First-principles data

When interstitial Co in zinc-blende SiGe (F-43m) (an ordered alloy, charge 0, spin 3/2, about Td symmetry) is calculated with HSE, the total spin population on the Co atoms is 1.96 electrons, the total spin population on the Ge atoms is 0.27 electrons and the total spin population on the Si atoms is 0.77 electrons.